aqueous [Hf(C9H6NO)(OH)3(H2O)], distorted octahedral, singlet, ligand bound by 1 phenolic O and 1 ring N; ligand, in any protonation state: 8-hydroxyquinolinate | ωB97M-V/SMD//B3LYP-D4 with no outer waters | Wiberg bond index between Hf and the ligand's phenolic O 0.56 | Hf–N(ring) Wiberg bond index 0.31 | lowest Hf–hydroxide bond order (Wiberg) 0.81 | WBI_max(Hf–OH) 0.85 | Hf–OH2 Wiberg bond index 0.28